r2SCAN+rVV10 gives atomic O adsorbed on Cu(100), with half a layer of Cl in fourfold hollows (c(2×2)) (surface coverage 0.99 /nm²) a shortest bond from adsorbate O to surface Cu of 1.94 Å.